DFT results

Mg4Pt3AuGa2 (#5) by r2SCAN+rVV10 (remark: doubtful: it includes the strain energy of another functional's geometry) -> formation energy -0.73 eV per atom